Ge<sub>2</sub>Te<sub>5</sub> [C2/m] was studied in PET-MAD-S 1.6 (machine-learned potential), where its volume equals 33.5 Å³/atom.
Al<sub>3</sub>CoRu<sub>2</sub> [Cmmm] was studied in DFT-PBEsol, where its volume equals 12.7 Å³/atom.
Within DFT-PBEsol, Co<sub>2</sub>ErZr [Fm-3m] is found to have a volume of 16.2 Å³/atom.
Within WC, Br<sub>5</sub>Hf<sub>2</sub>O [I4/mmm] is found to have a volume of 30.8 Å³/atom.
Pt7Co [I4/mmm] was studied in SevenNet-l3i5 (machine-learned potential) (remark: not the ground state), where its volume equals 15.2 Å³/atom.
Ag3P [Pm-3m] was studied in hybrid DFT (HSE06), where its volume equals 27.9 Å³/atom.
Mg<sub>3</sub>Se<sub>2</sub>Te [Immm] (-1% biaxial strain parallel to (010)) was studied in PET-OMat-S (machine-learned potential), where its volume equals 22.5 Å³/atom.
Within r2SCAN+rVV10+SOC, CsAgF6 [R-3] is found to have a volume of 16.6 Å³/atom.
F<sub>2</sub>OSb<sub>2</sub>Sr<sub>2</sub>Ti<sub>2</sub> [I4/mmm] (+2.25% biaxial strain parallel to (001)) was studied in r2SCAN+SOC, where its volume equals 20.0 Å³/atom.
Within DFT-PBEsol, AlMo<sub>4</sub>W [C2/m] is found to have a volume of 15.2 Å³/atom.
ordered Rb<sub>0.5</sub>Cs<sub>0.5</sub>AgTe [P-3m1] was studied in DFT (r2SCAN), where its volume equals 36.2 Å³/atom.
Within DFT (r2SCAN), GeI<sub>4</sub>Na<sub>2</sub> [I4/mmm] is found to have a volume of 39.4 Å³/atom.